Calculated properties

When substitutional vanadium on the Ta site in ferroelectric lithium tantalate (μi = μi(pure element) for every species) is calculated with rev-vdW-DF2 with HSE06 band edges (remark: not checked against measurements), the defect formation enthalpy with the Fermi energy at midgap is 2.38 eV and the most stable charge state with the Fermi level at midgap is 0.00 e. We ran HSE06 on interstitial C in tetragonal tin monoxide (μi = μi(pure element) for every species) (remark: an unsure finite-size correction; a lower state may be missing; not checked against measurements) and found that its defect formation enthalpy with the Fermi energy at midgap is 4.08 eV, its most stable charge state with the Fermi level at midgap is 2 e and its defect formation energy of the +2 charge state for EF at the valence band edge is 3.75 eV. We ran HSE06 on substitutional C on the As site in ordered AlSb0.75As0.25 (space group P-43m) (ordered structure, atoms exchanged with the bulk elements) (remark: not checked against measurements) and found that its defect formation enthalpy with the Fermi energy at midgap is 2.43 eV, its most stable charge state with the Fermi level at midgap is -1 e, its defect formation energy of the 0 charge state for EF at the valence band edge is 3.00 eV and its defect formation energy of the -1 charge state for EF at the valence band edge is 3.14 eV. We ran rev-vdW-DF2 with HSE06 band edges on Sn on P's site in InAlP2 (space group P-4m2) (with the pure elements as reservoirs) (remark: not checked against measurements) and found that its defect formation enthalpy with the Fermi energy at midgap is 2.23 eV and its most stable charge state with the Fermi level at midgap is -1 e. When interstitial Ar in ordered Ga0.875Al0.125As (space group F-43m) (ordered structure, atoms exchanged with the bulk elements) is calculated with rev-vdW-DF2 with HSE06 band edges (remark: a lower state may be missing; not checked against measurements), the defect formation enthalpy with the Fermi energy at midgap is 4.35 eV and the most stable charge state with the Fermi level at midgap is 0.00 e. We ran HSE06 on Br on O's site in α-MoO3 (space group Pnma) (on the 4c site with 1 Mo neighbours at a mean 1.67 Å, with the pure elements as reservoirs) (remark: a lower state may be missing; not checked against measurements) and found that its defect formation enthalpy with the Fermi energy at midgap is 2.03 eV, its most stable charge state with the Fermi level at midgap is 1 e, its defect formation energy of the +1 charge state for EF at the valence band edge is 0.27 eV and its defect formation energy of the 0 charge state for EF at the valence band edge is 2.69 eV. We ran HSE06 on substitutional Ca on the Si site in zirconium silicate (ZrSiO4) (space group I41/amd) (μi = μi(pure element) for every species) (remark: not checked against measurements) and found that its defect formation enthalpy with the Fermi energy at midgap is 5.53 eV, its most stable charge state with the Fermi level at midgap is -2 e and its defect formation energy of the -2 charge state for EF at the valence band edge is 11.98 eV. We ran HSE06 on substitutional Ir on the In site in ordered In0.125Al0.875N (space group Cm) (ordered structure, atoms exchanged with the bulk elements) (remark: a hybrid suits this metal reservoir poorly; not checked against measurements) and found that its defect formation enthalpy with the Fermi energy at midgap is 3.76 eV, its most stable charge state with the Fermi level at midgap is 1 e, its defect formation energy of the +2 charge state for EF at the valence band edge is -0.11 eV, its defect formation energy of the +1 charge state for EF at the valence band edge is 1.49 eV, its defect formation energy of the 0 charge state for EF at the valence band edge is 3.80 eV and its defect formation energy of the -1 charge state for EF at the valence band edge is 6.80 eV. We ran r2SCAN with HSE06 band edges on substitutional Pt on the Ga site in zinc-blende gallium phosphide (space group F-43m) (μi = μi(pure element) for every species) (remark: not checked against measurements) and found that its defect formation enthalpy with the Fermi energy at midgap is 1.55 eV and its most stable charge state with the Fermi level at midgap is -1 e. We ran rev-vdW-DF2 with HSE06 band edges on substitutional Fe on the Ti site in rutile titanium dioxide (μi = μi(pure element) for every species) (remark: not checked against measurements) and found that its defect formation enthalpy with the Fermi energy at midgap is 5.96 eV and its most stable charge state with the Fermi level at midgap is -1 e. We ran HSE06 on substitutional Sc on the Zn site in ordered inverse spinel zinc orthostannate (space group P4122) (site 4a, first shell 6 × O at 2.13 Å on average, μi = μi(elemental)) (remark: a hybrid suits this metal reservoir poorly; not checked against measurements) and found that its defect formation enthalpy with the Fermi energy at midgap is -6.07 eV, its most stable charge state with the Fermi level at midgap is 1 e and its defect formation energy of the +1 charge state for EF at the valence band edge is -7.72 eV. When Nb on As's site in monoclinic As2Se3 (space group P21/c) (on the 4e site with 3 Se neighbours at a mean 2.43 Å, with the pure elements as reservoirs) is calculated with rev-vdW-DF2 with HSE06 band edges (remark: not checked against measurements), the defect formation enthalpy with the Fermi energy at midgap is 0.12 eV and the most stable charge state with the Fermi level at midgap is 1 e.